compound & space group & system & functional & remark & result \\
\hline
Co2N & Pnnm & dilute Nb solute on Co's site & DFT (r2SCAN) & - & solution enthalpy at the solid solubility limit 1.50 eV; solute-induced volume change 9.2 Å³ per solute atom \\
AgAu$_{2}$ & Immm & dilute Te dopant & DFT (r2SCAN) & it replaces Au & solution enthalpy at the solid solubility limit 1.06 eV; solute-induced volume change 10.1 Å³ per solute atom \\
CoFe$_{2}$Se$_{4}$ & C2/m & dilute Si dopant & DFT (r2SCAN) & it replaces Fe & solution enthalpy at the solid solubility limit 0.81 eV; solute-induced volume change 7.1 Å³ per solute atom \\
CaCo$_{2}$Ge$_{2}$ & I4/mmm & dilute P dopant & DFT (r2SCAN) & it replaces Ge & solution enthalpy at the solid solubility limit 0.00 eV; solute-induced volume change -6.4 Å³ per solute atom \\
Mn3Al10 & P63/mmc & dilute Ru solute & DFT (r2SCAN) & it replaces Mn & solution enthalpy at the solid solubility limit 0.36 eV; solute-induced volume change 2.2 Å³ per solute atom; impurity moment μ$_{imp}$ 0.2 Bohr magnetons \\
Al$_{8}$Cu$_{4}$Er & I4/mmm & dilute Mn dopant & DFT (r2SCAN) & it replaces Cu; 4f moments left out & solution enthalpy at the solid solubility limit 0.06 eV; solute-induced volume change 0.9 Å³ per solute atom; impurity moment μ$_{imp}$ 2.3 Bohr magnetons \\
CaInPd & Pnma & dilute Al dopant & DFT (r2SCAN) & it replaces In & solution enthalpy at the solid solubility limit 0.11 eV; solute-induced volume change -6.8 Å³ per solute atom \\
AlN$_{8}$Ti$_{7}$ & Fm$\bar{3}$m & dilute O on the N site (O$_\text{N}$) & DFT (r2SCAN) & - & solution enthalpy at the solid solubility limit 0.68 eV; solute-induced volume change 0.8 Å³ per solute atom \\
L10 MnIr & P4/mmm & dilute Mo solute & DFT (r2SCAN) & it replaces Mn & solution enthalpy at the solid solubility limit 0.45 eV; solute-induced volume change 4.0 Å³ per solute atom; impurity moment μ$_{imp}$ 0.5 Bohr magnetons \\
N$_{3}$ScTi$_{2}$ & Immm & dilute Mn dopant & DFT (r2SCAN) & it replaces Sc & solution enthalpy at the solid solubility limit 0.30 eV; solute-induced volume change -1.7 Å³ per solute atom; impurity moment μ$_{imp}$ 3.8 Bohr magnetons \\
CuMnO$_{3}$SSr$_{2}$ & P4/nmm & dilute F on the O site (F$_\text{O}$) & DFT (r2SCAN) & - & solution enthalpy at the solid solubility limit 0.05 eV; solute-induced volume change 4.3 Å³ per solute atom \\
B1 tantalum(IV) carbide & - & dilute Cu dopant & DFT (r2SCAN) & it replaces Ta & solution enthalpy at the solid solubility limit 2.43 eV; solute-induced volume change -0.6 Å³ per solute atom \\
C49-titanium disilicide & - & dilute As dopant & DFT (r2SCAN) & it replaces Si & solution enthalpy at the solid solubility limit 0.99 eV; solute-induced volume change 3.9 Å³ per solute atom \\
As$_{2}$Co$_{2}$Eu & I4/mmm & dilute Cu dopant & DFT (r2SCAN) & it replaces Co & solution enthalpy at the solid solubility limit 0.35 eV; solute-induced volume change 2.9 Å³ per solute atom \\
tetragonal Nb$_{3}$Si & - & dilute As dopant & DFT (r2SCAN) & it replaces Si & solution enthalpy at the solid solubility limit -0.17 eV; solute-induced volume change 1.4 Å³ per solute atom \\
Mo$_{3}$S$_{4}$ & R$\bar{3}$ & dilute Sn dopant & DFT (r2SCAN) & it replaces S & solution enthalpy at the solid solubility limit 0.77 eV; solute-induced volume change 2.4 Å³ per solute atom \\
Laves phase Cu$_{3}$Mg$_{2}$Si & - & dilute P dopant & DFT (r2SCAN) & it replaces Si & solution enthalpy at the solid solubility limit 0.65 eV; solute-induced volume change -1.0 Å³ per solute atom \\
IrO$_{16}$Ru$_{7}$ & Immm & dilute Si dopant & DFT (r2SCAN) & it replaces Ru & solution enthalpy at the solid solubility limit 1.28 eV; solute-induced volume change -7.9 Å³ per solute atom \\
Bi$_{5}$La$_{3}$Ti & P6$_{3}$/mcm & dilute Pt dopant & r²SCAN+rVV10 & it replaces Bi & solution enthalpy at the solid solubility limit 1.41 eV; solute-induced volume change -5.4 Å³ per solute atom \\
BiO$_{2}$Y$_{2}$ & I4/mmm & dilute Al dopant & DFT (r2SCAN) & it replaces Y & solution enthalpy at the solid solubility limit 1.13 eV; solute-induced volume change -7.3 Å³ per solute atom \\
anti-CdI2-type ditantalum carbide & - & dilute Zn dopant & DFT (r2SCAN) & it replaces Ta & solution enthalpy at the solid solubility limit 2.40 eV; solute-induced volume change -0.8 Å³ per solute atom \\
In$_{5}$Ti$_{2}$ & P4/mbm & dilute Fe dopant & DFT (r2SCAN) & it replaces In & solution enthalpy at the solid solubility limit 0.59 eV; solute-induced volume change -7.8 Å³ per solute atom; impurity moment μ$_{imp}$ 3.0 Bohr magnetons \\
ZrSi$_{2}$ (zirconium disilicide) & Cmcm & dilute Ir dopant & DFT (r2SCAN) & it replaces Si & solution enthalpy at the solid solubility limit 1.72 eV; solute-induced volume change 1.4 Å³ per solute atom \\
NbAs (niobium monoarsenide) & I4$_{1}$md & dilute Ru dopant & DFT (r2SCAN) & it replaces Nb & solution enthalpy at the solid solubility limit 1.38 eV; solute-induced volume change -3.9 Å³ per solute atom \\